low-density amorphous structure of InGaZnO₄ at 4.75 grams per cubic centimetre, Zn atom (bonded to 4 O; 3.44 Å from the defect) at an O vacancy holding one H (charge +1; as H on metal; the missing O was bonded to 2 In and 1 Ga; nearest metals Ga at 1.9 Å, In at 2.4 Å, In at 2.9 Å, Zn at 3.3 Å and Zn at 4.0 Å) | LAK on r2SCAN geometries (remark: such values missed their lab check; a learned potential made the glass) | ⁶⁷Zn quadrupole coupling constant (C_Q) -31.2 MHz